First-principles data

HSE03 gives VSn2PtS7Te [Cm] a net moment of 0.15 μB/atom.
HSE06 hybrid DFT predicts that Na₂MoCl₆ [P-31m, #162] has a net moment of 0.22 μB/atom.
HSE06 hybrid DFT gives CoPt₄Ni [P4/mmm, #123] a net moment of 0.72 μB/atom.
LDA+U predicts that the (100) surface of CsGdTe4 [P4/nbm] (13.5 Å film) has a net moment of 1.17 μB/atom.
SOGGA predicts that SrV₃O₈(100) surface [C2/m, #12] (8.6-Å-thick slab) has a net moment of 0.08 μB/atom.
HSEsol gives Co₃Si(101) surface [I4/mcm, #140] (4.0-Å-thick slab) a net moment of 1.40 μB/atom.
HSE06 hybrid DFT predicts that HoAsO4 [I41/amd] has a net moment of 0.67 μB/atom.
BEEF-vdW predicts that NbNi₈ [I4/mmm, #139] has a net moment of 0.10 μB/atom.
DFT (PBEsol) gives Mn₂VGeN [I4/mcm, #140] a net moment of 0.44 μB/atom.
DFT (PBEsol) predicts that Co₂NiAl(100) surface [I-4m2, #119] (3.6-Å-thick slab) has a net moment of 0.82 μB/atom.
DFT (PBEsol) predicts that K₂CuVSe₄(100) surface [Fddd, #70] (5.5-Å-thick slab) has a net moment of 0.12 μB/atom.
DFT-LDA gives the (001) surface of Ir2NiO6 [P42/mnm] (4.6 Å film) a net moment of 0.02 μB/atom.
DFT (PBEsol) predicts that La₃PuBr₁₂ [P-6, #174] has a net moment of 0.31 μB/atom.
DFT (PBEsol) gives Nb₂MnFe₂Al [Cmcm, #63] a net moment of 0.63 μB/atom.
LDA+U predicts that a sheet of NpOI [P4/nmm, #129] (1L) has a net moment of 1.33 μB/atom.
HSEsol predicts that the (001) surface of CoCu2 [P2/m] (18.5 Å film) has a net moment of 0.68 μB/atom.
r2SCAN-L predicts that SrPb₃V₂O₈ [Amm2, #38] has a net moment of 0.14 μB/atom.
r2SCAN meta-GGA gives a sheet of Zr₂VS₄Te₂ [Cm, #8] (1L) a net moment of 0.17 μB/atom.
rVV10 gives a sheet of VSn4Se10 [C2/m] (1 layer) a net moment of 0.06 μB/atom.
r2SCAN+SOC gives Mn₂Ga₂Si(0001) surface [P-3m1, #164] (10.0-Å-thick slab) a net moment of 1.01 μB/atom.
DFT-LDA gives TiIrCoSi(110) surface [F-43m, #216] (6.3-Å-thick slab) (remark: not the ground state) a net moment of 0.00 μB/atom.
rev-vdW-DF2 predicts that VSn2Se6 [C2/m] has a net moment of 0.08 μB/atom.
r2SCAN meta-GGA gives the (001) surface of CrNi4 [I4/m] (3.4 Å film) a net moment of 1.46 μB/atom.
DFT (PBEsol) predicts that the (110) surface of ZrFeRhGa [F-43m] (6.5 Å film) (remark: doubtful) has a net moment of 0.22 μB/atom.